Q: What does DFT (r2SCAN) give for amorphous silicon titanium oxynitride (Ti/(Si+Ti) = 0.07, N/(N+O) = 0.28) (remark: a learned potential made the glass)?
A: The formation energy is -2.318 eV atom⁻¹.

Task: estimate the r2SCAN+rVV10 result for a-Si0.88K0.12O1.82 (remark: a learned potential made the glass; the cells have voids).
Answer: electronic dielectric constant 2.13 and relative permittivity ε_r (static) 4.72

Task: estimate the r2SCAN+rVV10 result for amorphous B54Mg34Si12 oxide (remark: a learned potential made the glass).
Answer: ρ 2.400 g/cm3, Young's modulus 69.815 GPa, cation coordination number (mean) 3.839, avg. bond length 1.693 Å and formation energy -2.733 eV atom⁻¹

Q: What does r2SCAN+rVV10 give for amorphous In37Sn34Zn29 oxide (remark: a learned potential made the glass)?
A: The harmonic phonon specific heat at 500 K is 0.452 J/g·K and the harmonic phonon specific heat at 600 K is 0.465 J/g·K.

Q: What does r2SCAN+rVV10 give for a-Zr0.5La0.34Ge0.16O1.83 (remark: a learned potential made the glass)?
A: The ρ is 5.633 g/cm3, the Young's modulus is 112.103 GPa, the cation coordination number (mean) is 6.401, the avg. bond length is 2.250 Å and the formation energy is -3.405 eV atom⁻¹.

Task: estimate the r2SCAN+rVV10 result for a-Sb0.32S0.68 (remark: a learned potential made the glass; this method failed its lab check; its conductivities tend to be low).
Answer: harmonic Allen-Feldman heat conductivity at room temperature 0.198 W/(m·K) and thermal diffusivity a (T = 300 K) 0.140 mm²/s

Task: estimate the hybrid DFT (HSE06) result for the Re_Si defect in a-La–Si–O (18.2 at.% La, 18.2 at.% Si and 63.6 at.% O) (site-averaged) (remark: this method failed its lab check; a learned potential made the glass).
Answer: (3+/2+) triple donor level above the valence band 1.56 eV, (3+/2+) triple donor level below the conduction band 4.28 eV, (2+/1+) double donor level above the valence band 2.54 eV, (2+/1+) double donor level below the conduction band 3.29 eV, (1+/0) donor level above the valence band 3.15 eV and (1+/0) donor level below the conduction band 2.69 eV

Q: What does r2SCAN+rVV10 give for amorphous Si25As5Se70 (remark: a learned potential made the glass)?
A: The harmonic phonon specific heat at 500 K is 0.363 J/g·K and the harmonic phonon specific heat at 600 K is 0.367 J/g·K.